DFT results

Pt3Si in Pm-3m; rev-vdW-DF2; near-Fermi-level density of states (DOS, window half-width ≈ 0.2 eV): 0.375 states/eV per atom; average Fermi velocity: 3.184 10⁵ m/s; modulus of rigidity (Hill average): 62.23 GPa; Young's modulus (Voigt–Reuss–Hill average): 171.8 GPa; elastic stiffness coefficient c11: 309.2 GPa; elastic stiffness coefficient c12: 205.1 GPa
Ni₂MnTaO₆ in R3; r²SCAN; calculated density: 7.240 g/cc; mean NN distance: 1.962 Å; cell length a: 5.059 Å; c lattice constant: 13.95 Å; ⟨dNN⟩ (Mn site, 6-fold coordination): 2.029 Å
YCu₂Sb in P6₃/mmc; PET-OMat-S (machine-learned potential); atomic volume: 19 Å3/atom
EuAgTeF in P4/nmm, [110] axis strained uniaxially by +3%; r2SCANh; total magnetic moment per atom: 1.8 μB per atom
C₇H₈O₂Te in P1̄, pressure: 2 GPa; r2SCAN+D3(BJ); distance from O to its farthest first-shell neighbor: 1.426 Å; (V − V0)/V0: -11.33 %
Na₆AsPS₈ in Pm, +2% [001] uniaxial strain, lateral dimensions fixed; r²SCAN (remark: doubtful); CBM effective mass: 2.06 m_e
AuCuBi₂O₂Se₂ in P4̄m2; GGA-PBEsol (remark: without LO-TO splitting); highest-frequency Γ mode without LO–TO splitting: 412 cm^-1
Mn₃FePt₄ in P4/mmm; r²SCAN (remark: not the ground state); atomic volume: 15 Å3/atom